At the r2SCAN meta-GGA level, PrCuGe (space group P6$_{3}$/mmc, hexagonal) (remark: 4f levels left out) shows a calculated band gap of 0.00 eV.